Simulation summary

1. amorphous InGaZnO$_{4}$ with 6.9 OH groups/nm², surface O atom (bonded to 2 H and Zn; donating an H bond to Cl, donating 2 H bonds to O; 0.2 Å below the adsorbate-free surface's top heavy atom) beside reacted ClF3 (split into ClF2O (with O from the slab, on In) and F (on In)), coverage 0.86 per nm²: r2SCAN on r2SCAN+rVV10 geometries (remark: one small patch, and a learned potential made the glass; the surface is metastable, as it has a lower form; other products may be lower) ground-state QTAIM charge of O -1.35 e, Bader charge on core-ionised O, counting the hole's positive charge -0.85 e